- Ga5P4As in Cm: PET-OMAD-S (machine-learned potential) compression modulus 75 GPa
- CoFeCeGe2 in I-4m2, +2% equibiaxial strain in (001): DFT (PBE) calculated band gap Eg 0.0 eV